Computed values

H diffusion along the Σ5 (210)[001] symmetric tilt grain boundary in fcc Ir was studied in DFT (r2SCAN) (remark: this method missed its lab check), where its ΔE_seg (reference: most stable solute site in bulk Ir, negative = segregation favored) equals -0.90 eV.
Within DFT (r2SCAN), an O atom (bonded to 3 Ga and 1 Zn; to 2 Ga and 1 Zn without the defect; 3.81 Å from the defect) at interstitial H (charge -1; as a hydroxyl; nearest metals Zn at 2.6 Å, Ga at 2.6 Å, Zn at 2.7 Å, Zn at 2.8 Å and Ga at 2.9 Å) in amorphous gallium zinc oxide with an atomic Ga:Zn ratio of 1:1 (remark: not checked against measurements; a learned potential made the glass; metals trap two of the electrons; without the cell's charged background, about 0.2 eV higher per unit of positive charge; with the core hole its sign may differ) is found to have an initial-state O 1s core-level binding energy shift relative to the O average in the defect-free film of -0.27 eV and an initial-state O 1s core-level binding energy shift relative to the same atom in the defect-free structure of 0.08 eV.
A Cl atom (bonded to 3 Pt of the surface) of the adsorbed product of the step AlCl3 → AlCl2* + Cl* on clean Pt(111) surface (surface coverage 0.94 nm⁻²) was studied in RPBE ΔSCF on r2SCAN+rVV10 geometries (remark: its lab check passed, but had no case like this; the program warned about the relaxation's electronic state; the product may have lower forms), where its E_B(Cl 2p3/2) (E_F = 0, calibrated to one experimental line) equals 198.54 eV.
Within rev-vdW-DF2//r2SCAN+rVV10, the etch step (*N)2SiF2 + HF(g) → (*N)SiF3 + *NH (HF breaking the Si-N back bond, with a neighbouring group of the surface as the proton's relay; once the site has reacted with 1 HF) on amorphous Si3N4 surface terminated with 4.3 NH2 and 4.3 NH per nm² (1.16 nm² slab cell, reaction at the Si with starting bonds of 1.59 and 1.61 Å to F and 1.73 and 1.75 Å to N, of which the 1.73 Å one is cleaved) (remark: r2SCAN+rVV10 missed its lab check on barriers; a proton is already shared or passed in the adsorbed state; its edge-sharing tetrahedra may be unusually reactive; one patch of a glass that a learned potential made; one site of one small amorphous model; the surface is metastable, as it has a lower form) is found to have an E_act (adsorbed reactants → TS) of 1.94 eV.
Within r2SCAN molecular dynamics, the recoil ejection of Hf from the surface of initially bare monoclinic HfO2(-111), then modified (O replaced by 2 Cl: 0.8 per nm²) (kick along the outward normal to the Hf atom, which has 5 Hf-O and 2 Hf-Cl bonds to the surface and lies 1.77 Å below the highest atom, 1.31 nm² cell at 0 K, one trajectory after a recoil of 25.53 eV) is found to have a HfCl2O exit angle relative to the normal as it clears the surface of 19 deg, a parallel kinetic energy E_∥ of HfCl2O on clearing the surface of 0.57 eV, a rovibrational kinetic energy of HfCl2O as it clears the surface of 2.26 eV, a total kinetic energy of the slab atoms at the moment the HfCl2O comes clear of 3.69 eV and a maximum slab-atom displacement d_max as the HfCl2O clears the surface of 0.80 Å.
Within RPBE//r2SCAN+rVV10, the reaction O-H* + O-Al(acac)2* → (O)2Al(acac)* + Hacac (later ligand exchange; following O-H* + Al(acac)3 → O-Al(acac)2* + Hacac; the grafted Al is bonded to one O of the surface) on a-SiO2 slab with a surface OH concentration of 4.1 per nm² (1.45 nm² surface cell) (remark: r2SCAN+rVV10 missed its lab check on barriers; may be largely strain; one patch of a glass that a learned potential made) is found to have a barrier height ΔE‡ of 1.03 eV, a reverse barrier from the adsorbed products of 0.23 eV and an overall barrier E_b (biggest climb from any state to a downstream state, up to and including desorption) of 1.03 eV.
W on Ga's site in beta-Ga2O3 (space group C2/m) (octahedral Ga site, charge +2, 1 unpaired electron, no free-carrier scattering, averaged over directions) was studied in PBEsol (partly with r2SCAN force constants) + T-matrix and Boltzmann transport (remark: the same calculation in r2SCAN missed its lab check on dopants that give free carriers; the defect's scattering is probably a little low; leaves out scattering by the defect's spin or reorientation), where its lattice thermal conductivity (LTC) with 1 × 10^17 defects/cm^3 at room temperature equals 17.0 W/(m·K), its phonon heat conductivity for 1 × 10¹⁸ defects per cubic centimetre at room temperature equals 16.9 W/(m·K), its lattice thermal conductivity (LTC) with 1 × 10^19 defects/cm^3 at room temperature equals 16.4 W/(m·K), its lattice heat conductivity for 1 × 10²⁰ defects per cubic centimetre at room temperature equals 13.2 W/(m·K) and its lattice thermal conductivity κ_L (300 K, 1e21 defects/cm³) equals 7.05 W/(m·K).
Within LAK on r2SCAN geometries, an H atom (neighbours Zn at 1.63 Å (which has 4 O), In at 1.84 Å (4 O); nearest O at 2.54 and 2.59 Å) at an O vacancy with one H 2.6 Å away (charge -1; as H on metal; the missing O was bonded to 2 In and 1 Zn; the metals nearest to the vacant site are Zn at 1.7 Å, In at 1.7 Å, In at 1.9 Å, In at 3.2 Å and Zn at 3.7 Å) in amorphous indium zinc oxide with an atomic In:Zn ratio of 1:2 (remark: such values missed their lab check, which had only other elements; a learned potential made the glass; metals trap two of the electrons, and in HSE06 such forms are almost never as stable as charge +1) is found to have a C_Q (e²qQ/h) of ²H of 0.060 MHz and a quadrupolar asymmetry parameter η_Q of 0.51.
the dissociative ionization channel e⁻ + [AlI3]2(g) → AlI3⁺(g) + AlI3(g) + 2 e⁻ was studied in CCSD(T)//ωB97X-D3(BJ) (remark: not checked against measurements), where its thermochemical onset at 0 K equals 10.37 eV.
Within r2SCAN+rVV10, the reaction Zn-O + H2 → Zn-H + H-O of one molecule with one Zn-O bond in a-InGaZnO4 (one scissile bond (1.97 Å, chosen for a low TS), attacked Zn center bound to 4 O, leaving-group O to 2 Zn and 2 In at 84°, 113° and 166° to the scissile bond) (remark: a learned potential made the glass; reducing the cations instead may be far more favourable) is found to have a zero-point correction to E_TS, with the free gas and the empty glass as reference of 0.10 eV.
An O atom (bonded to 2 In and 1 Ga; 2.71 Å from the defect) at an O vacancy (charge +2; the missing O was bonded to 3 In and 1 Ga; nearest metals In at 2.4 Å, In at 2.5 Å, Ga at 2.7 Å, In at 2.7 Å and Ga at 3.2 Å) in amorphous indium gallium oxide with an atomic In:Ga ratio of 1:1 was studied in LAK on r2SCAN geometries (remark: such values missed their lab check; a learned potential made the glass; the structure isn't a minimum in HSE06), where its ¹⁷O quadrupolar coupling constant C_Q equals 3.83 MHz.
Within r2SCAN+rVV10, a single Pt adatom on Ru(0001) under 3% of biaxial tension (remark: not checked against measurements) is found to have an adatom migration barrier for hopping in the most favourable direction of 0.514 eV.